Crystal	Space group	Functional	Remark	E_form [eV atom⁻¹]
Nb5GaSn2	C2/c	BEEF-vdW	doubtful: it includes the strain energy of another functional's geometry	-0.22
Zn2Mo3O8	P6_3mc	HSE06	doubtful: it includes the strain energy of another functional's geometry	-1.78
La2Lu4IrTe2	Amm2	LDA	doubtful: it includes the strain energy of another functional's geometry	-0.75
Zr3Pd4Sb4	I-42m	PBEsol	-	-0.77
Mg3Zn4Se7	R3m	PET-OMat-S (machine-learned potential)	-	-0.93
Cs2OsCl6	Fm-3m	AM05	doubtful: it includes the strain energy of another functional's geometry	-1.37
Y2GeCl2	R-3m	SevenNet-0+D3(BJ) (machine-learned potential)	-	-1.80
Sr2Cu	I4/mcm	HSE06	doubtful: it includes the strain energy of another functional's geometry	0.03
KTcO3	P21/m	r2SCAN	doubtful: it includes the strain energy of another functional's geometry	-1.81
TiCo2P2	P-3m1	PET-OMat-S (machine-learned potential)	-	-0.84
WRu2Si	P4/mmm	LDA	doubtful: it includes the strain energy of another functional's geometry	-0.38
HfPt7	I4/mmm	r2SCAN	-	-0.59
La3Pd3PtGa4	Imm2	PET-MAD-S 1.6 (machine-learned potential)	-	-0.92
SrCuNiP2	I-4m2	r2SCAN	-	-0.74
Co5Pd2Ni	R3m	PBEsol	doubtful	0.09
Ni2Se3	R-3c	OFR2	doubtful: it includes the strain energy of another functional's geometry	-0.33
Co2SiGe	Cm	BEEF-vdW	-	-0.26
Hf2Co3Ge	P6_3/mmc	r2SCAN	-	-0.41
Ba2Mn2Rh2As3P	C2	PBEsol	-	-0.77
La4PdZn	P4/mcc	WC	doubtful: it includes the strain energy of another functional's geometry	-0.30
SrAg2GaSi	I4mm	PET-OMat-S (machine-learned potential)	-	-0.30
PdAgZn2	P4/mmm	HSE06	doubtful: it includes the strain energy of another functional's geometry	-0.36
Zr5Te4	I4/m	SG4	doubtful: it includes the strain energy of another functional's geometry	-0.93
Pb8Mg2TeS5Se4	Amm2	WC	doubtful: it includes the strain energy of another functional's geometry	-0.68